First-principles data

amorphous In-Zn oxide (In:Zn = 2:1), O atom (bonded to 2 In and 2 Zn at 1.97 to 2.19 Å), defect-free, quenched sample 2 by HSE06 on r2SCAN geometries (remark: such values missed their lab check; a learned potential made the glass) -> ¹⁷O quadrupolar coupling constant C_Q 3.41 MHz
substitutional Al on an Ga site with added H near the amorphous HfO2/amorphous InGa3Zn2O8 interface, 3.0 Å into the amorphous InGa3Zn2O8 from interface 1 by hybrid DFT (HSE06) (remark: one site in one model; not checked against measurements) -> E_reaction (passivation, H2 reservoir) at E_F = E_midgap of amorphous InGa3Zn2O8, negative for exothermic -2.16 eV
a-InGaZnO (In:Ga:Zn = 2:1:3), O atom (bonded to 2 In and 1 Zn; 3.79 Å from the defect) at an O vacancy holding one H (charge +1; as H on metal; the missing O was bonded to 1 In, 2 Ga and 1 Zn; nearest metals Ga at 1.8 Å, Zn at 2.0 Å, Ga at 2.3 Å, In at 2.6 Å and In at 3.3 Å) by HSE06 on r2SCAN geometries (remark: such values missed their lab check; a learned potential made the glass) -> ¹⁷O quadrupolar coupling constant C_Q -4.74 MHz
bare TiN(100), ordered monolayer of the carboxylic acid C3H6O2 (R-COOH → RCOO* + ½ H2, R = ethyl) by r2SCAN+rVV10 on rev-vdW-DF2 geometries (remark: not checked against measurements; a small difference, which magnifies errors) -> energy change per molecule added on taking the packing density from 3.20 to 3.74 per nm² (negative if energy is released) -2.7 eV, energy change per molecule added on taking the packing density from 3.74 to 4.48 per nm² (negative if energy is released) -2.8 eV
beta-Ga2O3 (space group C2/m), interstitial N, net spin 1 μB at charge 0 and 0 μB at charge -1, in a metastable form at charge -1 by hybrid DFT (HSE06) (remark: the host also self-traps holes; such values missed their lab check) -> emission bandwidth at 0 K for hole capture by a center of charge -1 0.55 eV
gaseous HfH2 by ωB97M(2)//PBE0-D3(BJ) -> E(triplet) − E(singlet) 20.9 kJ mol⁻¹
the aqueous cleavage of the Si-N bond of Si(OH)2-NH in the ring Si(OH)2NH(SiH2NH) (a cluster model of silicon nitride) by water, 3 further explicit waters, in pure water, associative path by DLPNO-CCSD(T)/CBS//B3LYP-D4 plus ωB97M-V/SMD solvation (remark: this method missed its lab check) -> ΔG of the reactant complex vs. separated reactants (25 °C) 16.1 kJ mol⁻¹, relative Gibbs energy of TS1 (Si-O formation, 25 °C, separated reactants taken as zero) 50.4 kJ mol⁻¹, relative Gibbs energy of the intermediate adduct (25 °C, separated reactants taken as zero) 40.0 kJ mol⁻¹, ΔG of the product complex vs. separated reactants (25 °C) -92.6 kJ mol⁻¹
polar orthorhombic (space group No. 29) HfO2 with Si on 3.12% of cation sites and uncompensated V_O on 3.12% of the O sublattice, stress-free, one quasi-random Hf31SiO62 cell, uniform polarization reversal with the polar and spacer layers swapping roles by DFT-LDA (remark: not checked against measurements) -> energy barrier for polarization reversal 72.3 meV per formula unit, energy of the switched state referenced to the as-built state, dopants staying on the same sites 34.7 meV per formula unit, spontaneous polarization P_s (half the switched charge along c) 53.4 μC/cm2
vacant O site near the boundary between non-crystalline Al2O3 and non-crystalline InGa3Zn2O8, 0.4 Å into the amorphous Al2O3 from interface 2, at a site bonded to 2 Al + 1 Ga + 1 In by hybrid DFT (HSE06) (remark: one site in one model; a metastable level; a nearby site is lower; a lower state of another sort isn't counted; this method missed its lab check; includes rebonding) -> unrelaxed trap level (0 → +1, initial-state geometry) above the valence band top of amorphous InGa3Zn2O8 1.00 eV, energy gained by relaxing the defect in charge state +1 from the geometry of charge state 0 1.74 eV, ΔQ = (Σ m_i ΔR_i²)^½ between charge states +1 and 0 7.8 amu^½ Å
a-InGaZnO4 (cooling rate 270 K/ps), In atom (neighbours O at 2.07, 2.10, 2.10, 2.16 and 2.44 Å; nearest metal In at 3.13 Å; 3.77 Å from the defect) at interstitial H (charge +1; as a hydroxyl; nearest metals Ga at 2.6 Å, Zn at 2.7 Å, In at 2.7 Å, In at 3.0 Å and In at 3.0 Å) by LAK on r2SCAN geometries (remark: such values missed their lab check, which had only other elements; a learned potential made the glass; includes a lasting rearrangement of the glass) -> indium-115 quadrupolar coupling C_Q 87 MHz, quadrupolar asymmetry 0.51
a-InGaZnO (In:Ga:Zn = 1:4:1), Ga atom (neighbours O at 1.83, 1.85, 1.87 and 1.89 Å; nearest metal Zn at 3.06 Å), defect-free, quenched sample 2 by HSE06 ΔSCF on r2SCAN geometries (remark: not checked against measurements; a learned potential made the glass) -> gallium 2p core-level binding energy minus its mean value in the film without defects -0.02 eV
a-InGaZnO (In:Ga:Zn = 5:1:3), O atom (bonded to 3 In and 1 Zn; 2.70 Å from the defect) at interstitial H (charge -1; as H on metal; nearest metals Zn at 1.7 Å, Zn at 1.8 Å, Zn at 1.9 Å, In at 3.3 Å and In at 3.3 Å) by LAK on r2SCAN geometries (remark: such values missed their lab check; a learned potential made the glass; usually not the lowest form at this charge) -> ¹⁷O quadrupolar coupling constant C_Q 2.15 MHz
amorphous Si3N4 with 4.3 NH2 and 4.3 NH per nm², reaction Mo(CO)6 → MoC6O6(NH2)* (in which the surface's Si-N bond parts, with what it took from the surface in brackets) at a full inhibitor layer of HCOOH (bound by HCOOH + NH2* → CHO2* + NH3; 4.3 per nm²), less one molecule per cell,, 1.16 nm² cell, gas at 10 Pa by transition-state theory on rev-vdW-DF2//r2SCAN+rVV10 (remark: not checked against measurements; an unconfirmed saddle; its edge-sharing tetrahedra may be unusually reactive; one patch of a glass that a learned potential made; the slab has a lower form; with estimated vibrations) -> log10 of the net rate per site in s⁻¹ at 150 °C, ignoring competing reactions -12.1, log10 of the net rate per site in s⁻¹ at 250 °C, ignoring competing reactions -10.2, log10 of the net rate per site in s⁻¹ at 350 °C, ignoring competing reactions -9.0
polar Pca2₁ phase of HfO2 with 12.5 cat.% Al and compensating vacancies on 3.12% of O sites, the Al filling adjacent cation planes perpendicular to b in turn, stress-free, Hf28Al4O62 cell by r2SCAN+rVV10 -> tr(ε^S)/3 (static, relative) 21.7, ε_a at fixed strain (static, long axis) 20.6, ε_b at fixed strain (static) 20.6, static k value along the polar c axis at fixed strain 24.0
gas-phase ligand exchange Ru(Me-amd)2(CO)2 + Si2H6 → RuH(Me-amd)(CO)2 + CH3NC(CH3)N(CH3)SiH2SiH3, Me-amd: N,N'-dimethylacetamidinate by transition-state theory with Eckart tunneling on r2SCAN-D4//ωB97X-D3(BJ) (remark: not checked against measurements) -> log10 rate constant (cm3 molecule-1 s-1, 100 °C, high-P limit) -27.9, log10 rate constant (cm3 molecule-1 s-1, 200 °C, high-P limit) -25.5, log10 rate constant (cm3 molecule-1 s-1, 300 °C, high-P limit) -23.9, log10 rate constant (cm3 molecule-1 s-1, 400 °C, high-P limit) -22.7
AuAl (space group P21/m), chlorine replacing aluminum, the 2e Al site whose nearest neighbor is Au at 2.59 Å, cell with β = 92° by PBEsol + defect scattering theory (remark: not checked against measurements; may depend on the cell's size) -> Tr(Δρ_0)/(3c) (c → 0) 34.1 μΩ cm per at.%
bare Mo(110), reaction Mo(PhEt)2 → C16H19Mo* + H* (by C-H scission; Mo(PhEt)2 = bis(ethylbenzene)molybdenum) at a full inhibitor layer of butanethiol (bound by BuSH → C4H9S* + ½ H2; 5.9 per nm²), less one molecule per cell,, 1.54 nm² cell, gas at 10 Pa by transition-state theory on optB88-vdW//r2SCAN+rVV10 (remark: not checked against measurements; a structure isn't fully relaxed; an unconfirmed saddle; with estimated vibrations) -> log10 of the reaction probability at 250 °C -14.2
BCl3 adsorbed on amorphous Al2O3 with 7.2 OH per nm², coverage 0.90 per nm², intact by HSE06-D3//r2SCAN+rVV10 (remark: not checked against measurements; one small patch, and a learned potential made the glass; the surface is metastable, as it has a lower form; a bond of the surface opens) -> energy of adsorption, negative when adsorption is favorable -1.97 eV
silyl-transfer reaction WCl5 + SiH2Cl2 → W(SiHCl2)Cl4 + HCl in the gas phase by CCSD(T)//ωB97X-D3(BJ) (remark: not checked against measurements; strong spin-orbit coupling is left out) -> reaction enthalpy ΔH_r (298 K) 64.0 kJ mol⁻¹
La-doped wurtzite Al0.75Sc0.25N with La on 16.7% of cation sites, (0001) film at +1% biaxial strain, one quasi-random Al28Sc12La8N48 cell, single domain by DFT (r2SCAN) (remark: the same calculation in r2SCAN+rVV10 missed its lab check) -> piezoelectric charge constant d33,f of a clamped film, perpendicular to the film plane 10.92 pm/V
the reaction SiIN(C(CH3)(NCH(CH3)2))(CH(CH3)2)* → SiN(C(CH3)(NCH(CH3)2))(CH(CH3)2)* + I* on Si-terminated NiSi2(111) by optB88-vdW//rev-vdW-DF2 (remark: not checked against measurements) -> surface reaction energy ΔE, each adsorbate in its own cell -0.20 eV
AlN, vanadium replacing aluminum, neutral, 2 unpaired electrons, 1e20 defects/cm³ by r2SCAN + T-matrix and Boltzmann transport (remark: this method missed its lab check; leaves out scattering by the defect's spin or reorientation) -> average inverse relaxation time for phonon-defect scattering at 2 THz (mass term only) 0.097 ns⁻¹, average inverse relaxation time for phonon-defect scattering at 3 THz (mass term only) 0.57 ns⁻¹, average inverse relaxation time for phonon-defect scattering at 4 THz (mass term only) 2.3 ns⁻¹, average inverse relaxation time for phonon-defect scattering at 6 THz (mass term only) 31 ns⁻¹, average inverse relaxation time for phonon-defect scattering at 8 THz (mass term only) 47 ns⁻¹, average inverse relaxation time for phonon-defect scattering at 12 THz (mass term only) 36 ns⁻¹
adatom of O on free-standing monolayer ZrNCl (β) by rev-vdW-DF2 (remark: the same atoms are lower as another defect; not checked against measurements) -> binding energy of the free neutral atom to the sheet (positive if bound) 1.88 eV
gas-phase ion-pair formation e⁻ + Hf(NMe2)3 → Hf(NMe2)2⁺ + NMe2⁻ + e⁻ by B2GP-PLYP-D3(BJ)//ωB97X-D3(BJ) (remark: not checked against measurements) -> thermochemical threshold at 0 K 9.04 eV
Si, substitutional manganese impurity, charge +1, spin 1, about Td symmetry, nucleus: Si with 3 Si at 2.35 Å and 1 Mn at 2.49 Å, 2.49 Å from the atom with the most spin, mean of 4 alike by DD-PBE0 on HSE06 geometries (remark: may be spin-contaminated) -> spin density integrated over the atom's Voronoi cell -0.189 electrons
α-cristobalite SiO2(101) with 4.9 Q3 silanols (single Si-OH) per nm², reaction O-H* + SiMe3(NHSiMe3) → O-SiMe3* + SiMe3(NH2) (first ligand exchange), 1.63 nm² cell by RPBE//r2SCAN+rVV10 (remark: not checked against measurements) -> adsorption energy before reaction, E(adsorbed) − E(separated) 0.26 eV, energy of reaction between isolated reactants and isolated products -0.55 eV, reaction energy ΔE, separated reactants → separated products, at the most favorable site found -0.52 eV, pre-desorption reaction energy, from separated reactants to adsorbed products -0.12 eV, desorption energy of the gaseous product -0.43 eV
monoclinic HfO2 (space group P21/c), silicon replacing hafnium adjacent to the nitrogen interstitial, charge -1, on the O site with 4 Hf at 2.14 to 2.25 Å by DFT (r2SCAN) -> Bader atomic charge at a single Hf site (distance to defect centre: 3.0 Å) 2.62 e, Bader atomic charge at a single Hf site (distance to defect centre: 3.1 Å) 2.63 e, mean Bader charge on 2 Hf atoms at 3.6 Å from the defect centre 2.64 e, Bader atomic charge at a single O site (distance to defect centre: 3.6 Å) -1.37 e, mean Bader charge on 2 O atoms at 3.7 Å from the defect centre -1.29 e, Bader atomic charge at a single Hf site (distance to defect centre: 3.7 Å) 2.63 e
Ta-doped m-HfO2 (space group P21/c), 12.5% Ta and 3.12% charge-compensating vacancies on the cation sites, stress-free, one quasi-random Hf27Ta4O64 cell by HSE06 on r2SCAN+rVV10 geometries (remark: not checked against measurements) -> ΔE_HOMO relative to the polar Pca2_1 phase, aligned at the anions -0.07 eV, CBO with respect to the polar Pca21 phase, aligned at the anions -0.04 eV
the gas-phase dissociation AsH2(SH)⁺ → AsH(SH) + H⁺ by ωB97M-V//ωB97X-D3(BJ) (remark: not checked against measurements) -> energy change on dissociation at 0 K 7.18 eV
the aqueous cleavage of the Si-O bond of Si(OH)3-OSn(OH)3 (a cluster model of a silicate of Sn) by HF2⁻, 3 further explicit waters, etchant at 1 mol/L, associative path by r2SCAN-D4/SMD//B3LYP-D4 (remark: this method missed its lab check; includes the metal's uptake of water; the metal may hold too few waters; forms with a further bridge, which can be much lower, were left out) -> Gibbs free energy of TS4 (Si–O cleavage and H transfer) relative to the separated reactants at 25 °C -35.4 kJ mol⁻¹, ΔG of the product complex vs. separated reactants (25 °C) -71.5 kJ mol⁻¹
Se-site As in free-standing 1T-ZrSe2 single layer by r2SCAN+rVV10+SOC (remark: a shallow level, mostly set by the cell's size; depends on the cell's size; one charge is never the lowest in HSE06 (negative U); such values missed their lab check) -> (1-/0) defect level above the top of the valence band 0.18 eV, (1-/0) defect level below the bottom of the conduction band 0.51 eV, position of the 0/-1 defect transition level relative to E_vac -5.66 eV
amorphous InGaZnO4 capped with amorphous Al2O3, Al atom (bonded to 3 O at 1.74 to 1.80 Å and 1 N at 1.78 Å; bonded to the added N; 0.5 Å into the amorphous Al2O3 from the interface) at an O vacancy with added N (charge -1; 0.1 Å into the amorphous InGaZnO4 from the interface) in a stack by HSE06 ΔSCF (remark: atoms' shifts narrowly missed their lab check; one small model of the interface; includes a wider rearrangement of the stack; the frozen core made Al's shifts 12% off in test molecules) -> Al 2p core-level shift with respect to the mean binding energy in the interior of a-Al2O3 without the defect -0.91 eV